Calculated properties

Task: estimate the r2SCAN result for cubic BN (F-43m) with Si on 6.25% of the N sites (5.3×10²¹ cm⁻³) (periodic array of neutral dopants, at the undoped r2SCAN lattice, site symmetry -43m, no spin-orbit coupling) (remark: not checked against measurements; another form is close in energy, and other methods may prefer it; its carriers are neither clearly free nor bound; the valence band edge is ill-defined).
Answer: computed mean energy of the minority-spin in-gap impurity band above the valence band maximum 1.72 eV, computed low-energy edge of the spin-minority impurity band (IB) in the forbidden gap, measured from the VB top 1.32 eV, computed energy above E_v of the top of the minority-spin impurity band in the band gap 2.27 eV, occupation of the minority-spin impurity band in the band gap 67 %, degree of localisation on Si of the minority-spin impurity band in the gap 27 % and degree of localisation of the minority-spin in-gap impurity band on the atoms neighbouring Si 33 %